r²SCAN+U gives the (10-1) surface of NiP4O11 (P21/c) (ending in half a plane of O over half a plane of O, PO, P, PO, half a plane of O, 2 O, half a plane of O, 2 O, O, P, Ni, Ni, P, O, 2 O, 2 O, 2 O, 2 O, PO, P, PO, PO, P, PO, 2 O, 2 O, 2 O and 2 O) a filled surface states above valence top of 0.72 eV, an empty surface states below conduction bottom of 1.19 eV and a tensile surface stress averaged over directions of 0.3 N/m.
r2SCAN predicts that the (111) Mg3PtO2(BO3)2 surface (C2/m) (terminated by O over half a plane of Mg2B2, 2 O, O and MgPt) has a filled surface states above valence top of 0.47 eV, an empty surface states below conduction bottom of 1.19 eV and a tensile surface stress averaged over directions of 0.1 N/m.
r²SCAN+rVV10 gives the (010) LiBH4·H2O surface (P2_1/c) (terminated by 2 H over O) a filled surface states above valence top of 0.13 eV and a tensile surface stress averaged over directions of 0.1 N/m.
r²SCAN+rVV10 predicts that the (001) Cs2AgCl3 surface (Pnma) (terminated by Cs over Cl) has a filled surface states above valence top of 0.27 eV and a tensile surface stress averaged over directions of -0.1 N/m.
r2SCAN predicts that the (112) scheelite lutetium orthovanadate surface (terminated by O over 2 O) has a filled surface states above valence top of 0.28 eV and a tensile surface stress averaged over directions of 1.0 N/m.
r2SCAN gives the (100) surface of calciborite (CaB2O4) (Pccn) (ending in CaO (out of CaO3) over B, 2 O (out of CaO3), B2O2 and CaO3) (remark: The electron affinity lies outside the usual range, so it may be wrong) a filled surface states above valence top of 0.35 eV and a tensile surface stress averaged over directions of 0.4 N/m.
r2SCAN gives the (100) beta-NaFeO2-type cadmium germanium nitride surface (terminated by N over CdGe) a filled surface states above valence top of 0.59 eV and a tensile surface stress averaged over directions of -0.4 N/m.
r²SCAN+U gives the (100) surface of GaCrTeO6 (P42nm) (ending in 3 O over GaCrTe) a filled surface states above valence top of 0.93 eV, an empty surface states below conduction bottom of 0.25 eV and a tensile surface stress averaged over directions of 1.4 N/m.
r²SCAN+rVV10 gives the (001) surface of potassium oxopentachloromolybdate(V) (Pnma) (terminated by Cl over OCl and Cl) a filled surface states above valence top of 0.23 eV and a tensile surface stress averaged over directions of 0.0 N/m.
r2SCAN gives the (100) lanthanum calcium borate surface (C2) (terminated by B over O) a filled surface states above valence top of 0.50 eV and a tensile surface stress averaged over directions of 1.0 N/m.
r2SCAN predicts that the (221) Ba3Sc(CO3)F7 surface (Cmcm) (terminated by F over O) has a filled surface states above valence top of 0.64 eV and a tensile surface stress averaged over directions of 0.6 N/m.
r²SCAN+rVV10 predicts that the (011) Ba3As14 surface (P2_1/c) (terminated by As over half a plane of As, Ba, As, As and 2 As) has a filled surface states above valence top of 0.21 eV and a tensile surface stress averaged over directions of 0.3 N/m.
r²SCAN+U predicts that the (001) sarcopside-type nickel phosphate surface (terminated by Ni over O) has a filled surface states above valence top of 0.11 eV, an empty surface states below conduction bottom of 1.28 eV and a tensile surface stress averaged over directions of -1.0 N/m.
r2SCAN predicts that the (001) lanthanum fluoride molybdate surface (C2/m) (terminated by O over Mo) has a filled surface states above valence top of 0.20 eV and a tensile surface stress averaged over directions of 0.6 N/m.
r2SCAN predicts that the (105) surface of Sr3Al2O6 (I4/mmm) (ending in O over O) has a filled surface states above valence top of 0.51 eV, an empty surface states below conduction bottom of 0.69 eV and a tensile surface stress averaged over directions of 0.7 N/m.
r²SCAN+U predicts that the (01-12) surface of CrWF6 (R-3) (ending in F over 2 F) has a filled surface states above valence top of 0.52 eV, an empty surface states below conduction bottom of 0.45 eV and a tensile surface stress averaged over directions of -0.4 N/m.
r2SCAN gives the (111) spinel zinc aluminum selenide surface (terminated by half a plane of Al over Se) a filled surface states above valence top of 1.29 eV and a tensile surface stress averaged over directions of -2.7 N/m.
r²SCAN+U gives the (100) CrSnGeO6 surface (P4_2nm) (terminated by 2 O over O) a filled surface states above valence top of 0.31 eV and a tensile surface stress averaged over directions of 1.6 N/m.
r²SCAN+U predicts that the (10-11) MgMn(CO3)2 surface (R-3) (terminated by half a plane of MgO2 over CO) has a filled surface states above valence top of 0.42 eV and a tensile surface stress averaged over directions of 0.0 N/m.
r2SCAN gives the (100) Na3VOS3 surface (Cmc2_1) (terminated by Na over S) a filled surface states above valence top of 0.11 eV and a tensile surface stress averaged over directions of 0.2 N/m.
r2SCAN gives the (11-20) surface of β-Si3N4 (P63/m) (ending in half a plane of N over Si) a filled surface states above valence top of 0.82 eV, an empty surface states below conduction bottom of 1.82 eV and a tensile surface stress averaged over directions of 4.4 N/m.
r²SCAN+rVV10 gives the (10-1) C8H12Li2N2O13 surface (P2_1/m) (terminated by O over 2 H) a filled surface states above valence top of 0.20 eV and a tensile surface stress averaged over directions of -0.3 N/m.
r²SCAN+rVV10 predicts that the (001) BaTm2S4 surface (Pnma) (terminated by S over BaS) (remark: 4f levels left out) has a filled surface states above valence top of 0.18 eV and a tensile surface stress averaged over directions of 0.2 N/m.
r2SCAN predicts that the (10-2) InTa3O9 surface (P2_1/m) (terminated by 2 O over 2 O and O) has a filled surface states above valence top of 0.60 eV and a tensile surface stress averaged over directions of -0.1 N/m.
r2SCAN predicts that the (110) CaTiGeO5 surface (C2/c) (terminated by O over CaGeO) has a filled surface states above valence top of 0.71 eV and a tensile surface stress averaged over directions of 1.7 N/m.
r²SCAN+rVV10 gives the (100) laurionite-type barium hydroxide iodide surface (terminated by H over Ba) a filled surface states above valence top of 0.39 eV, an empty surface states below conduction bottom of 0.35 eV and a tensile surface stress averaged over directions of 0.0 N/m.
r²SCAN+U gives the (11-20) surface of NiSnO3 (R3c) (ending in O over 2 O) a filled surface states above valence top of 0.79 eV, an empty surface states below conduction bottom of 0.10 eV and a tensile surface stress averaged over directions of 1.4 N/m.
r2SCAN predicts that the (10-1) magnesium pyroborate surface (P-1) (terminated by O over Mg) has a filled surface states above valence top of 0.54 eV, an empty surface states below conduction bottom of 0.87 eV and a tensile surface stress averaged over directions of 0.9 N/m.
r2SCAN gives the (110) polar orthorhombic hafnium oxide surface (Pca2_1) (terminated by 2 O over O) a filled surface states above valence top of 0.49 eV, an empty surface states below conduction bottom of 0.10 eV and a tensile surface stress averaged over directions of -0.7 N/m.
r2SCAN gives the (11-20) potassium hexafluorogermanate surface (P6_3mc) (terminated by 2 F over K2GeF2) a filled surface states above valence top of 0.43 eV and a tensile surface stress averaged over directions of 0.0 N/m.
r2SCAN gives the (100) strontium pyroborate surface (P2_1/c) (terminated by O over Sr and O) a filled surface states above valence top of 0.13 eV and a tensile surface stress averaged over directions of -0.6 N/m.
r2SCAN predicts that the (110) surface of SnO2 (Pbcn) (ending in O over Sn, O and O) has a filled surface states above valence top of 0.81 eV and a tensile surface stress averaged over directions of 0.0 N/m.